DFT results

## Pr2TiO5 in Pnma, at 600 K
r2SCAN meta-GGA results
frequency ω at which the normalized cumulative κL reaches 50%: 55 cm⁻¹
frequency ω at which the normalized cumulative κL reaches 90%: 242 cm⁻¹

## Na2BO2(OH) in Pnma, CB electrons
r2SCAN with spin–orbit coupling results
peak thermoelectric power factor per relaxation time at 300 K: 3.1 ×10¹⁰ W/(m K² s)
peak thermoelectric power factor per relaxation time at 600 K: 8.6 ×10¹⁰ W/(m K² s)
peak thermoelectric power factor per relaxation time at 900 K: 16 ×10¹⁰ W/(m K² s)

## MnCO3 in P2/c
r2SCAN+U results
vibrational contribution to the free energy at 50 K: 102 meV per atom
vibrational contribution to the free energy at 100 K: 100 meV per atom
vibrational contribution to the free energy at 200 K: 92 meV per atom
vibrational contribution to the free energy at 298 K: 77 meV per atom
vibrational contribution to the free energy at 600 K: 0.0 meV per atom
vibrational contribution to the free energy at 1000 K: -150 meV per atom

## Y2ZrO5 in Pnma, p-type conduction
HSE06 with spin–orbit coupling results
peak thermoelectric power factor per relaxation time at 300 K: 9.7 ×10¹⁰ W/(m K² s)
peak thermoelectric power factor per relaxation time at 600 K: 24 ×10¹⁰ W/(m K² s)
peak thermoelectric power factor per relaxation time at 900 K: 30 ×10¹⁰ W/(m K² s)

## Mg3BN3 in P4/mmm
r2SCAN meta-GGA results
average on-site harmonic force constant for magnesium: 150 N/m
average on-site harmonic force constant for boron: 578 N/m
average on-site harmonic force constant for nitrogen: 316 N/m

## Sr2FeRuO6 in C2/m
r2SCAN+U results
remark: without LO-TO splitting
top zone-centre optical mode: 769 cm⁻¹

## NiPS3 in C2/m
r2SCAN+rVV10 results
slope of ω(P) for the highest-energy phonon: 1.1 cm-1/GPa
Gruneisen parameter of the highest phonon mode: 0.06
minimum Grüneisen coefficient of vibrational modes with wavenumbers of at least 50 cm-1: 0.02
modulus of volume elasticity: 30 GPa

## Fe-langasite Sr3Fe3SbSi2O14
r2SCAN+U results
Sr root mean square displacement (1D RMSD) at 298 K: 0.095 Å
Fe root mean square displacement (1D RMSD) at 298 K: 0.085 Å
Sb root mean square displacement (1D RMSD) at 298 K: 0.077 Å
Si root mean square displacement (1D RMSD) at 298 K: 0.082 Å
O root mean square displacement (1D RMSD) at 298 K: 0.113 Å

## PbBAsO5 in P3_1
r2SCAN meta-GGA results
distance to the convex hull: 3 meV per atom
E_coh: 5.05 eV/atom
crystal density: 6.04 g/cc
heat of formation with spin-orbit effects included: -1.741 eV/atom
experiment: PbBAsO5 (phase not stated): density 6.098 g/cm³ (single crystal, X-ray density)

## NdPdAs in P6_3/mmc
HSE06 hybrid DFT results
undoped a-axis Seebeck coefficient at 300 K: -4 uV/K
undoped a-axis Seebeck coefficient at 600 K: 2 uV/K
undoped a-axis Seebeck coefficient at 900 K: 8 uV/K
undoped c-axis Seebeck coefficient at 300 K: -60 uV/K
undoped c-axis Seebeck coefficient at 600 K: -97 uV/K
undoped c-axis Seebeck coefficient at 900 K: -116 uV/K

## SmOBr in P4/nmm, at 300 K
r2SCAN+rVV10 results
κ-weighted median phonon group velocity for transport along the most conductive direction: 2.1 km s⁻¹
median lifetime of heat-carrying phonons along the direction of highest thermal conductivity: 7.8 ps

## BaHfV2O8 in P-3m1
r2SCAN meta-GGA results
V/N: 16.6 Å³ per atom